Simulation summary

| Crystal | Case | Theory | Remark | E<sub>a</sub>(D) of the defect (q = +1, 100–400 °C) [eV] | log10 of the Arrhenius prefactor of the diffusivity in cm²/s for charge +1 between 100 and 400 °C |
|---|---|---|---|---|---|
| interstitial H in amorphous Sn-Zn oxide (Sn:Zn = 1:2) | 154-atom sample no. 3 | r2SCAN + transition-state theory | a learned potential made the glass; the activation energy is too high, to judge by measurements on In-Ga-Zn oxides | 1.09 | -1.5 |
| H interstitial in amorphous In-Ga-Zn-O (In:Ga:Zn = 10:1:1) | 177-atom sample no. 7 | DD-PBE0 + transition-state theory with r2SCAN prefactors | a learned potential made the glass; the activation energy is too high, to judge by measurements | 1.19 | -0.8 |